DD-RSH-CAM predicts that ordered CaHf₀.₅Ti₀.₅O₃ (space group P4/mbm, No. 127) has a calculated band gap of 5.04 eV.